Computed values

MgHfPt2Bi2 (110) in I-42d, film thickness 6.8 Å by GGA-PBEsol -> density of states within about 0.2 eV of the Fermi level 0.382 states/eV per atom
Ru4AlGe5 in Amm2 by SCAN -> net magnetic moment 0.21 μB/atom
LaYSc6 in P-6m2 by PET-OMat-S (machine-learned potential) -> formation energy 0.05 eV/atom
CuCd2GaS4 (010) in Cm, film thickness 9.7 Å by DFT-LDA (remark: doubtful: it includes the strain energy of another functional's geometry) -> surface energy 0.46 J/m2
MoVS3Se in Pmm2, neutral selenium antisite on the sulfur site (site 3 of 3), 24-atom host supercell, chemical potentials taken from the elemental phases by HSE06+D3(BJ) (remark: doubtful: it includes the strain energy of another functional's geometry) -> formation energy 0.39 eV
InSiTe3 in P-31m, sulfur-on-tellurium substitution, 1 out of 18 by HSE06+D3(BJ) -> calculated widest gap near the Fermi level 0.763 eV, calculated gap between filled and empty levels 0.763 eV
MgZn5SSe5 in Pm, tellurium-on-selenium substitution (site 5 of 5), 1 out of 10 by r²SCAN -> lattice constant a 6.995 Å, lattice constant b 4.030 Å, lattice constant c 9.875 Å, mean distance from the doped site to its 4 nearest neighbours 2.584 Å, change in volume per atom 2.047 %
Cs2IrCl4Br2 (100) in I4/mmm, film thickness 3.7 Å by HSE (remark: doubtful: the cells may be in different spin or electronic states, so their differences needn't come from the stated change) -> calculated band gap 1.44 eV
ZrPd2O6 in P-31m by PBEsol+DMFT -> largest lasting moment of a d shell in the paramagnet 0.000 μB, largest instantaneous moment of a d shell 1.100 μB
Ba2Lu2O5 in P4/mmm, chlorine-on-oxygen substitution (6-fold site), 1 out of 20 by r²SCAN+rVV10 (remark: doubtful) -> net spin moment of the cell 0.111 μB, largest spin moment on one atom 0.005 μB
PdAgSn4 in P4/mmm, (101) surface, 7.6 Å film by PBEsol+DMFT -> largest lasting moment of a d shell in the paramagnet 0.021 μB, largest instantaneous moment of a d shell 0.703 μB, mass enhancement of the quasiparticles 1.003
MgGa12 in Im-3, neutral gallium antisite on the magnesium site, in the magnesium-rich limit, using a cell of 52 atoms by HSE (remark: doubtful: it includes the strain energy of another functional's geometry) -> formation energy 0.56 eV
YScAu2Ga2 in P-3m1 by GGA-PBEsol -> volume 19.1 Å³/atom
ScRu2Bi, thin film exposing the (110) face, approximately 9 Å thick, with Os on the outermost Ru sites by GGA-PBEsol -> density of states within about 0.2 eV of the Fermi level 0.838 states/eV per atom
TiNbCN in I41md, (110) surface, 7.7 Å film by r²SCAN -> density of states within about 0.2 eV of the Fermi level 0.396 states/eV per atom
PtSi, thin film exposing the (110) face, approximately 8 Å thick, with Ge on the outermost Si sites by HISS -> density of states within about 0.2 eV of the Fermi level 0.227 states/eV per atom
NiCu3Ag3Zn in Amm2 by MACE-MPA-0 (machine-learned potential) -> shear modulus (Hill average) 33.70 GPa, Young's modulus (Hill average) 91.28 GPa, highest zone-centre vibration of the computed cell 198.4 cm⁻¹, energy of mixing from NiCu6Zn and NiAg6Zn in the P4/mmm structure 61.16 meV/atom, Poisson's ratio (Hill average) 0.354, longitudinal speed of sound in a polycrystal 4.033 km/s
AgIn2Te3I (010) in Cm, film thickness 4.4 Å by GGA-PBEsol -> surface energy 0.26 J/m2
Pb3SnS3Se in R3m, neutral lead antisite on the selenium site, cell size N_atoms = 32 by HISS (remark: doubtful: the moment doesn't fit the electron count, so bands are partly filled on this k-mesh) -> calculated gap between filled and empty levels 0.000 eV, net spin moment of the cell 1.25 μB, largest spin moment on one atom 0.394 μB
PtSeTe (010) in P2_1/m, film thickness 9.8 Å by GGA-PBEsol -> surface energy 0.95 J/m2
Y3GeTe2 in C2/m, (010) surface, 19.0 Å film by GGA-PBEsol -> density of states within about 0.2 eV of the Fermi level 0.391 states/eV per atom
Ba2In (100) in Pnma, film thickness 11.7 Å by GGA-PBEsol -> calculated band gap 0.00 eV
InGa2Al2Sb5 (010) in Cm, film thickness 4.4 Å by HISS (remark: doubtful: it includes the strain energy of another functional's geometry) -> surface energy 0.49 J/m2
W4NiIr5Co6 in P1, dopants on nearby sites by HSE (remark: doubtful: the cells may be in different spin or electronic states, so their differences needn't come from the stated change) -> net spin moment of the cell 16.27 μB
Ti2AgCuAl2 in Amm2, neutral silver vacancy (12-fold site), cell size N_atoms = 36 by PBEsol+DMFT -> largest lasting moment of a d shell in the paramagnet 0.779 μB, largest instantaneous moment of a d shell 1.799 μB
MgCdSSe (010) in Cm, film thickness 6.3 Å by r²SCAN+D4 -> surface energy 0.57 J/m2
La2Au3AgSi4 in P-4m2, In substituting for Au (5-fold site), 1 in 12 by HSEsol -> density of states within about 0.4 eV of the Fermi level 0.239 states/eV per atom
CsScS2 in R3m by MGGAC -> calculated band gap 2.53 eV
YHOSe (010) in P2_1/m, film thickness 17.8 Å by DFT-LDA -> ionization energy 4.97 eV
HfTa2MoC4 in I-4m2, tin-on-tantalum substitution (site 1 of 2), 25% Sn-doped by GGA-PBEsol -> density of states within about 0.4 eV of the Fermi level 0.331 states/eV per atom
TiMn2Ge in Fm-3m, tantalum-on-titanium substitution, 1 out of 8 by PET-OMat-S (machine-learned potential) -> substitution energy 0.49 eV
chalcopyrite ZnSiSb2 (110), film thickness 6.4 Å by DFT-LDA (remark: doubtful: it includes the strain energy of another functional's geometry) -> surface energy 0.73 J/m2